alpha-Al2O3 (space group R-3c), Si on Al's site, charge -1 | r²SCAN | distance from Si to O (the nearest O) 1.82 Å | stretching force constant between Si and O (the nearest O) 5.0 eV/Å² | distance from Si to O (the 2nd nearest O) 1.87 Å | stretching force constant between Si and O (the 2nd nearest O) 2.9 eV/Å² | distance from Si to O (the 3rd nearest O) 2.02 Å | stretching force constant between Si and O (the 3rd nearest O) -0.1 eV/Å²